r2SCAN meta-GGA predicts that the (11-23) face of RbCsSi4O9 (P6_3) (remark: perhaps lowered by a distortion) has a specific surface energy of 1.31 J/m2.

r2SCAN+rVV10 gives the (100) face of IrH3F6 (Im-3) a specific surface energy of 0.10 J/m2.

r2SCAN+U predicts that MoV2TiO10 (P2_1) has a compression modulus of 41 GPa.

B3LYP gives Zn11Cd11LiBO24 (P1) a computed lowest direct bandgap of 2.08 eV, a volumetric mass density of 5.90 g/cm^3 and an energy relative to competing phases of 83 meV/atom.

r2SCAN meta-GGA predicts that Au4Ti4C3 (R-3m) has a formation energy of -0.67 eV atom⁻¹.

the study of adsorption in HSE06 (starting from r2SCAN's structures) gives the (110) face of dinickel nitride (P4/mmm) a H adsorption energy (HSE06) of -0.56 eV, an E_ads of CO (HSE06) of -1.07 eV and a HSE06-calculated ΔE_H* − ΔE_CO* of 0.51 eV.

r2SCAN+rVV10 predicts that α-lithium gallate has a volumetric mass density of 5.18 g/cm^3 and an atomisation energy per atom of 4.82 eV atom⁻¹. Experimentally, LiGaO2 (orthorhombic, class 2mm, Pna21) has a density of 4.19 g/cm³.

r2SCAN meta-GGA gives CoCa2NaN3 (Cmcm) a largest atom-resolved magnetic moment of 1.66 μ_B, a magnetization of 0.00 T and an E(lowest non-FM order) − E(FM) of -23 meV per magnetic atom.

r2SCAN+rVV10 predicts that CsCdHfPSe2 (Cmcm) has a volume of 27.6 A^3/atom.

r2SCAN meta-GGA gives the (0001) face of Sn2Zr3C2 (R-3m) (remark: on (0001), next to Sn) a r²SCAN barrier height Eb for dissociative chemisorption of gaseous H2O of 0.37 eV, a dissociation barrier of adsorbed H2O (r2SCAN) of 0.57 eV, a H2O dissociation TS energy (r2SCAN) of 0.37 eV and an energy of dissociatively adsorbed H2O with adjacent fragments, using the r²SCAN functional of -0.34 eV.

r2SCAN meta-GGA predicts that Nd6Y6B5I49 (C2) (remark: 4f moments left out) has a net magnetization of 0.00 Bohr magnetons per atom.

r2SCAN meta-GGA predicts that Zr2N (P4/mmm) has a shear modulus μ of 91 GPa and an elastic modulus (E) of 234 GPa.

r2SCAN meta-GGA predicts that CdLi2SiSe4 (Pnma) has a net magnetization of 0.00 Bohr magnetons per atom.

r2SCAN meta-GGA predicts that Al3Pt2Ni (P-3m1) has a volumetric mass density of 10.76 g/cm^3, an energy relative to competing phases of 69 meV/atom, an atomisation energy per atom of 5.36 eV atom⁻¹ and a total density of states (TDOS) at EF of 0.36 per eV per atom.

r2SCAN meta-GGA gives the (210) face of AuAc2 (Pnma) a specific surface energy of 0.72 J/m2.

DFT (PBEsol) gives Ti5W4Al2B4C5 (P63/mmc) a volumetric mass density of 8.79 g/cm^3, an energy relative to competing phases of 12 meV/atom and a total density of states (TDOS) at EF of 0.35 per eV per atom.

r2SCAN+rVV10 predicts that HfNa2Te3 (R-3) has a compression modulus of 33 GPa.

r2SCAN meta-GGA predicts that Ga4YCa (P6/mmm) has a compression modulus of 65 GPa.

a fit to the RPA's screening (on r2SCAN's bands) predicts that TaBO4 (I41/amd) has a range-separation parameter of the model dielectric function of 1.51 Å⁻¹.

r2SCAN meta-GGA predicts that GaInNiYb (Pnma) has a shear modulus μ of 36 GPa and an elastic modulus (E) of 93 GPa.

r2SCAN meta-GGA predicts that rock-salt barium oxide has an elongation of the Wulff shape of 1, a Wulff shape flatness of 1, a fractional area of the dominant set of symmetry-equivalent faces on the Wulff polyhedron of 100 %, a Wulff-shape surface energy Σγ_hkl A_hkl/ΣA_hkl of 0.39 J/m2, an E_f of a 5 nm nanoparticle of -2.681 eV atom⁻¹ and a Wulff crystal sphericity of 0.81.

r2SCAN meta-GGA predicts that neutral v_O in HfPdO4 (P2/c) (O-rich regime) has a defect formation enthalpy ΔHf of 2.41 eV.

r2SCAN+rVV10 gives MoAlSb11As11Te36 (P1) a compression modulus of 24 GPa.

r2SCAN+U gives calcium titanate (R-3) a shear modulus μ of 66.6 GPa and an elastic modulus (E) of 174 GPa. Experiment gives CaTiO3 (perovskite, Pnma) a shear modulus of 104 GPa.